{"compound": "CaAuBi", "space_group": "R-3m", "system": "neutral Bi vacancy defect, calculated in a cell of 24 atoms", "method": "BLYP", "density of states within about 0.4 eV of the Fermi level [states/eV per atom]": 0.185}